DFT results

Formula  Symmetry  Case  Functional  Remark  Result  experiment
In₂GaP₂As (100) surface  Imm2, no. 44  4.2 Å thick  DFT-LDA  -  ionization potential (IP) 5.5 eV  -
ScBi₃Sb₄Se₄Te₈  -  isolated sheet  DFT (PBE)  doubtful  ionization potential (IP) 5.3 eV  -
Hf₂Ti₃N₅ (001) surface  Immm, no. 71  15.3 Å thick  DFT (PBEsol)  -  density of electronic states g(E) within roughly 0.2 eV on either side of the Fermi level 0.494 states/eV per atom  -
alpha-quartz silica (0001) surface  P3₂21, no. 154  9.1 Å thick  DFT (r2SCAN)  -  EA 4.4 eV  SiO2 (amorphous): electron affinity = 0.9 eV (298 K)
AgAl₃ (010) surface  C2/m, no. 12  5.9 Å thick  PBE+D3(BJ)  -  calculated energy band gap 0.0 eV  -
ScTaGe₄ (110) surface  F222, no. 22  8.9 Å thick  RPBE  doubtful: it includes the strain energy of another functional's geometry  surface energy σ 1.4 J/m2  -
WNi  P4/mmm, no. 123  -  PW91  -  formation energy 0.1 eV per atom  -
TiSn2NbS8  P3m1  -  r2SCAN+rVV10  -  density of electronic states g(E) within roughly 0.4 eV on either side of the Fermi level 0.218 states/eV per atom  -
ZrNbN₂ (112̄0) surface  P6̄m2, no. 187  9.2 Å thick  DFT (PBE)  -  surface energy σ 2.3 J/m2  -
AlGa₃Sb₄  P4̄3m, no. 215  -  PBE+D3  -  volume per atom 30 Å3/atom  -
SnGeSb4Te8  C2/m  sheet, 2 layers  LAK  -  ionization potential (IP) 4.4 eV  -
Ga₄Al₂P₅Sb  P1, no. 1  V_Ga⁰ (site 2 of 4), 24 atoms/cell  DFT (PBEsol)  -  average displacement of first-nearest-neighbor atoms away from the defect site -0.135 Å; displacement d_max of the most displaced host atom 0.187 Å  -
HfZrCo₂Ni₂Si₄  C2/m, no. 12  -  DFT (PBEsol)  -  formation energy -0.8 eV per atom  -
TaNbC₂ (112̄0) surface  P6̄m2, no. 187  7.3 Å thick  DFT-LDA  -  density of electronic states g(E) within roughly 0.2 eV on either side of the Fermi level 0.522 states/eV per atom  -
CdHgTe₂  R3m, no. 160  Al_Hg, 1 out of 7  SevenNet-0 (machine-learned potential)  -  ΔE_sub -0.6 eV  -
β-Nb2N  P-31m  (11-20) surface, 10.5 Å film  DFT (PBE)  -  density of electronic states g(E) within roughly 0.2 eV on either side of the Fermi level 0.640 states/eV per atom  -
Zr₃Ga₂  P4/mbm, no. 127  -  DFT (PBEsol)  -  density of electronic states g(E) within roughly 0.2 eV on either side of the Fermi level 1.073 states/eV per atom  -
NbMoS₄  Cm, no. 8  Te_S (site 3 of 4), 1 out of 24  GFN1-xTB (tight binding)  doubtful: it relaxed to a cell whose proportions differ from the given one's by over 8%  density of electronic states g(E) within roughly 0.4 eV on either side of the Fermi level 0.628 states/eV per atom  -
ScGaN₂  Cm, no. 8  Sc_Ga⁰, +1% biaxial strain in the (112̄0) plane, 32-atom supercell  DFT (PBE)  -  average displacement of first-nearest-neighbor atoms away from the defect site 0.093 Å; displacement d_max of the most displaced host atom 0.124 Å  -
Ge₃Si (112̄0) surface  P3m1, no. 156  9.9 Å film with H-terminated surfaces  DFT-LDA  -  ionization potential (IP) 4.3 eV  -
MnNbP2  P-3m1  -  SevenNet-0 (machine-learned potential)  -  volume per atom 15 Å3/atom  -
S-phase MgCuAl₂ (001) surface  -  14.1 Å thick  DFT (r2SCAN)  -  surface energy σ 1.6 J/m2  -
Ga₄TeSeS₂  P3m1, no. 156  Te_Ga⁰ (site 4 of 4), 32 atoms/cell  PBE+D3  doubtful: the moment doesn't fit the electron count, so bands are partly filled on this k-mesh  calculated energy gap between occupied and unoccupied states 0.000 eV  -
MoVS₄  P6̄m2, no. 187  Sb_S (next to 3 Mo), 1 out of 16  DFT-LDA  -  density of electronic states g(E) within roughly 0.4 eV on either side of the Fermi level 0.522 states/eV per atom; total magnetic moment per cell 0.000 Bohr magnetons; largest single-site spin moment (m_max) 0.000 Bohr magnetons  -
Hf₅Al₂C₃  R3̄m, no. 166  Hfᵢ⁰, 30 atoms/cell  DFT (PBE)  -  density of electronic states g(E) within roughly 0.4 eV on either side of the Fermi level 0.301 states/eV per atom  -
Li2PtH4  I4/mmm  Ag substituting for Pt, 1 in 4  LAK  -  ΔE_sub 4.0 eV  -
theta-alumina (001) surface  -  10.9 Å thick  DFT (PBEsol)  -  ionization potential (IP) 6.6 eV  -
HfZrCrN₃ (110) surface  I4mm, no. 107  6.7 Å thick  DFT (PBE)  -  mean nearest-neighbour distance 2.134 Å; slab thickness between the outermost nuclei 4.647 Å; shortest interatomic distance 2.074 Å  -
RuNi (112̄0) surface  R3̄m, no. 166  9.2 Å thick  DFT (PBE)  -  calculated energy band gap 0.0 eV  -
MgHg₂Te₃ (100) surface  I4̄m2, no. 119  9.2 Å thick  PBE+D3  -  EA 3.9 eV  -
B3 magnesium oxide (110) surface  -  8.0 Å thick  r2SCAN+rVV10  -  EA 2.3 eV  MgO (Fm-3m): electron affinity = 1 eV
LuSc2N3  P-3m1  (10-10) surface, 8.4 Å film  DFT (PBEsol)  -  density of electronic states g(E) within roughly 0.2 eV on either side of the Fermi level 0.290 states/eV per atom  -